First-principles data

Rb3NaCd2F9 (P-3m1) | r²SCAN | theoretical band gap of the insulating spin channel 5.51 eV
Ga2MnCu3Se6 (Fdd2) | r²SCAN | theoretical band gap of the insulating spin channel 1.36 eV
AcAg2F6 (C2/m) | r²SCAN | theoretical band gap of the insulating spin channel 3.31 eV
ZrNi4Cu3O12 (Im-3) | r²SCAN+U | theoretical band gap of the insulating spin channel 1.94 eV
PbCu4As3O12 (P-1) | r²SCAN | theoretical band gap of the insulating spin channel 0.75 eV
Nb2SnF11 (Ibam) | r²SCAN | theoretical band gap of the insulating spin channel 3.26 eV
Li3PaNp2Te6 (C2/m) | r²SCAN+rVV10 | theoretical band gap of the insulating spin channel 1.87 eV
Mn2Ba2O5 (Imma) | r²SCAN+U | theoretical band gap of the insulating spin channel 2.65 eV